{"compound": "1T-SnS2 monolayer, free-standing, with adjacent upper-face and lower-face S vacancies at minimum separation and one Mg atom", "method": "rev-vdW-DF2 on r²SCAN+rVV10 geometries", "remark": "not checked against measurements; may not be converged; a trap on the path costs more to leave", "ΔE‡ for passage through the sheet, relative to the landing site [eV]": 1.09}
{"compound": "one Rh atom on free-standing pristine monolayer 1H-MoS2", "method": "rev-vdW-DF2 on r²SCAN+rVV10 geometries", "remark": "not checked against measurements", "ΔE‡ for passage through the sheet, relative to the landing site [eV]": 4.01}
{"compound": "one W atom on free-standing pristine graphene sheet under 6% biaxial tension", "method": "r²SCAN+rVV10", "remark": "not checked against measurements; assumes that the spin changes freely", "ΔE‡ for passage through the sheet, relative to the landing site [eV]": 1.83}
{"compound": "Mo (single atom) / free-standing 1L h-BN with one V_B", "method": "RPBE on r²SCAN+rVV10 geometries", "remark": "not checked against measurements; leaving the opening costs more", "ΔE‡ for passage through the sheet, relative to the landing site [eV]": 2.12}
{"compound": "1T-HfSe2 monolayer, free-standing, with adjacent upper-face and lower-face Se vacancies at minimum separation and one Li atom", "method": "HSE06+rVV10 on r²SCAN+rVV10 geometries", "remark": "not checked against measurements; the empty opening is metastable", "ΔE‡ for passage through the sheet, relative to the landing site [eV]": 1.35}
{"compound": "one Mg atom on a perfect, vacancy-free 1H-MoSe2 ML sheet (freestanding)", "method": "RPBE on r²SCAN+rVV10 geometries", "remark": "not checked against measurements; the saddle is unconfirmed; assumes that the spin changes freely", "ΔE‡ for passage through the sheet, relative to the landing site [eV]": 3.70}
{"compound": "one Ag atom on unsupported monolayer 1H-MoS2 with a 21.8° tilt boundary of pentagon-heptagon pairs, S-S bonded", "method": "RPBE on r²SCAN+rVV10 geometries", "remark": "not checked against measurements; the path didn't fully converge; assumes that the spin changes freely", "ΔE‡ for passage through the sheet, relative to the landing site [eV]": 1.44}
{"compound": "one Ti atom on free-standing graphene with a divacancy rebuilt as three pentagons and three heptagons", "method": "HSE06+rVV10 on r²SCAN+rVV10 geometries", "remark": "not checked against measurements; assumes that the spin changes freely", "ΔE‡ for passage through the sheet, relative to the landing site [eV]": 4.18}